Computed values

When intermetallic Lu$_{5}$YNiCu$_{3}$ (P4mm) is calculated with PBEsol, the net moment is 0.0 μB per atom. When BeB2S4 (I-42m) is calculated with r2SCAN, the net moment is 0.0 μB per atom. We ran r2SCAN on BeO (beryllium oxide) (P6$_{3}$/mmc) and found that its net moment is 0.0 μB per atom. We ran PBEsol on intermetallic IrPtCuBe (P4/nmm) and found that its net moment is 0.0 μB per atom. When Li$_{2}$BeF$_{4}$ (lithium beryllium fluoride) (P-1) is calculated with r2SCAN+rVV10, the net moment is 0.0 μB per atom. We ran PBEsol on intermetallic Tm$_{4}$RuHg$_{2}$Tl (P4/mmm) (remark: 4f moments left out) and found that its net moment is 0.0 μB per atom. When intermetallic SrCdSn (Pnma) is calculated with r2SCAN, the net moment is 0.0 μB per atom. When SrHg2In2 (I4/mmm) is calculated with r2SCAN, the net moment is 0.0 μB per atom. When intermetallic NiPdZn$_{2}$ (I4/mmm) is calculated with r2SCAN, the net moment is 0.0 μB per atom. We ran PBE on RbNa2HSe2 (I4mm) and found that its net moment is 0.0 μB per atom. When CsScTe3 (P21/c) is calculated with r2SCAN, the net moment is 0.0 μB per atom. When KSn$_{2}$Sb$_{2}$ (potassium tin antimonide) (R-3m) is calculated with r2SCAN+rVV10, the net moment is 0.0 μB per atom. When Ba$_{2}$AuInO$_{5}$ (barium gold indium oxide) (P4/mmm) is calculated with r2SCAN+rVV10, the net moment is 0.0 μB per atom. We ran r2SCAN on K$_{3}$AsS$_{4}$ (R3c) and found that its net moment is 0.0 μB per atom. We ran r2SCAN+rVV10 on Ca$_{2}$BiN (calcium bismuth nitride) (Cmcm) and found that its net moment is 0.0 μB per atom. When Cu$_{2}$InGaO$_{4}$ (copper indium gallium oxide) (R-3m) is calculated with HSE06, the net moment is 0.0 μB per atom. We ran r2SCAN on HfRh2Be (Fm-3m) and found that its net moment is 0.0 μB per atom. We ran LDA on KTaMoO$_{6}$ (potassium tantalum molybdenum oxide) (Cmm2) and found that its net moment is 0.0 μB per atom. We ran LDA on TiS$_{2}$ (titanium sulfide) (P-3m1) and found that its net moment is 0.0 μB per atom. We ran r2SCAN+rVV10 on K2SiSb2 (Ibam) and found that its net moment is 0.0 μB per atom. We ran r2SCAN on SrRhHgH (strontium rhodium mercury hydride) (P-6m2) and found that its net moment is 0.0 μB per atom. When MoBe$_{4}$C$_{3}$ (molybdenum beryllium carbide) (P6$_{3}$/mmc) is calculated with r2SCAN, the net moment is 0.0 μB per atom. When LaCo$_{6}$Ni$_{6}$B$_{6}$ (lanthanum cobalt nickel boride) (R-3m) is calculated with r2SCAN, the net moment is 0.2 μB per atom. When Al$_{4}$Ga$_{2}$Si$_{5}$P$_{5}$ (P-4m2) is calculated with r2SCAN, the net moment is 0.0 μB per atom. We ran r2SCAN on LiNiH3 (Cmcm) and found that its net moment is 0.0 μB per atom. When LaPd2SiP (I4mm) is calculated with optB86b-vdW, the net moment is 0.0 μB per atom. When Li4BN2(N3) (R-3m) is calculated with r2SCAN, the net moment is 0.0 μB per atom. When TaO$_{4}$Cl (P2) is calculated with r2SCAN+rVV10, the net moment is 0.0 μB per atom. We ran r2SCAN+rVV10 on Hg$_{2}$WO$_{4}$ (mercury tungsten oxide) (P2/c) and found that its net moment is 0.0 μB per atom. We ran r2SCAN+rVV10 on Bi2O2(CN2) (Cmce) and found that its net moment is 0.0 μB per atom. When intermetallic Ti$_{2}$MoRu (Fm-3m) is calculated with r2SCAN, the net moment is 0.0 μB per atom. We ran r2SCAN+rVV10 on Ag$_{2}$Se (silver selenide) (R-3m) and found that its net moment is 0.0 μB per atom.